Al2GaN4Sc in Cmmm, germanium-on-gallium substitution (Ge_Ga), 1/4 substitution | TPSS (remark: doubtful) | net spin moment of the cell 0.132 μB | largest spin moment on one atom 0.048 μB
Al2Ga3N8Sc3 in P-4, neutral nitrogen monovacancy (V_N) (next to 1 Al, 2 Ga and 1 Sc), 32-atom simulation cell | AM05 (remark: doubtful: the moment doesn't fit the electron count, so bands are partly filled on this k-mesh) | net spin moment of the cell 0.585 μB | largest spin moment on one atom 0.095 μB
CoPt3 in Pm-3m, Au substituting for Pt, 1 in 24 | HSE06 hybrid DFT (remark: doubtful) | net spin moment of the cell 25.75 μB
hexagonal GeO2, cadmium-on-germanium substitution (Cd_Ge), x_Cd = 16.7% | r2SCAN meta-GGA | net spin moment of the cell 2 μB | largest spin moment on one atom 0.489 μB
La2MgO6Sn in R-3, barium-on-lanthanum substitution (Ba_La), 1/6 substitution | DFT (PBEsol) (remark: doubtful: the moment doesn't fit the electron count, so bands are partly filled on this k-mesh) | net spin moment of the cell 0.793 μB | largest spin moment on one atom 0.110 μB
cubic BaSnO3 in Pm-3m, Zn substituting for Sn, 1 in 8 | DFT (PBEsol) | net spin moment of the cell 0.029 μB | largest spin moment on one atom 0.002 μB
Ag3PSe4 in Pmn2_1, iron-on-silver substitution (Fe_Ag) (site 2 of 2), 1/12 substitution | r2SCAN+rVV10 | net spin moment of the cell 3 μB | largest spin moment on one atom 2.948 μB
K2SrCr2O8 in R-3m, neutral Sr vacancy, 52-atom cell | optB88-vdW | net spin moment of the cell 1.998 μB | largest spin moment on one atom 0.124 μB
MgS5SeZn5 in Pm, gold-on-zinc substitution (Au_Zn) (site 3 of 5), 1/20 substitution | r2SCAN meta-GGA | net spin moment of the cell 1 μB | largest spin moment on one atom 0.252 μB
RbCuCl3 in C2/c, neutral Li interstitial, 40-atom cell | r2SCAN+D3(BJ) | net spin moment of the cell 7 μB | largest spin moment on one atom 0.574 μB
Al4Ga3InSe8 in P3m1, iron-on-gallium substitution (Fe_Ga) (site 3 of 3), 1/9 substitution | DFT-LDA | net spin moment of the cell 3 μB | largest spin moment on one atom 2.848 μB
LaN2OTa in Pmc2_1, neutral tantalum monovacancy (V_Ta), 40-atom simulation cell | r2SCAN meta-GGA | net spin moment of the cell 5 μB | largest spin moment on one atom 0.954 μB
Al2Ga6S3Se5 in P3m1, phosphorus-on-sulfur substitution (P_S) (site 2 of 3), 1/9 substitution | r2SCAN meta-GGA | net spin moment of the cell 1 μB | largest spin moment on one atom 0.317 μB
Cs2NaScH6 in Fm-3m, neutral H vacancy, 40-atom cell | DFT (PBEsol) | net spin moment of the cell 1 μB | largest spin moment on one atom 0.136 μB
Ni2O6SbSc in R3, germanium-on-nickel substitution (Ge_Ni) (site 2 of 2), 1/8 substitution | DFT (PBEsol) | net spin moment of the cell 2 μB | largest spin moment on one atom 1.419 μB
AlIn3N6Sc2 in Pmm2, neutral scandium monovacancy (V_Sc) (site 2 of 2), 48-atom simulation cell | HSE06 hybrid DFT (remark: doubtful) | net spin moment of the cell 3 μB
HgMg3Te6Zn2 in P3m1, silver-on-mercury substitution (Ag_Hg), 1/4 substitution | r2SCAN+rVV10 (remark: doubtful: the moment doesn't fit the electron count, so bands are partly filled on this k-mesh) | net spin moment of the cell 0.556 μB | largest spin moment on one atom 0.089 μB
Al7P3As4 in R3m, neutral Al-on-As antisite (site 2 of 4), 56-atom cell | DFT-LDA (remark: doubtful) | net spin moment of the cell 0.221 μB | largest spin moment on one atom 0.093 μB
Ag2BeGeSe4 in I-4, chlorine-on-selenium substitution (Cl_Se), 1/16 substitution | r2SCAN+D3(BJ)-ATM | net spin moment of the cell 1 μB | largest spin moment on one atom 0.225 μB
AuFeO6Sr2 in R-3, lanthanum-on-strontium substitution (La_Sr), 1/6 substitution | r2SCAN+rVV10 (remark: not the ground state) | net spin moment of the cell 14 μB | largest spin moment on one atom 3.728 μB
Cs2MnSe2 in Ibam, neutral manganese monovacancy (V_Mn), 30-atom simulation cell | DFT (PBEsol) (remark: not the ground state) | net spin moment of the cell 23 μB | largest spin moment on one atom 4.133 μB
Al3InP3Sb in R3m, neutral indium monovacancy (V_In), 32-atom simulation cell | AM05 (remark: doubtful: the moment doesn't fit the electron count, so bands are partly filled on this k-mesh) | net spin moment of the cell 0.777 μB | largest spin moment on one atom 0.193 μB
Ni2O4Si spinel, sodium-on-silicon substitution (Na_Si), 1/8 substitution | r2SCAN+rVV10 | net spin moment of the cell 29 μB | largest spin moment on one atom 1.679 μB
CuHfInSe3 in Cmcm, neutral antisite copper on the hafnium sublattice (Cu_Hf), 36-atom simulation cell | DD-PBE0 (remark: doubtful) | net spin moment of the cell 0.500 μB | largest spin moment on one atom 0.076 μB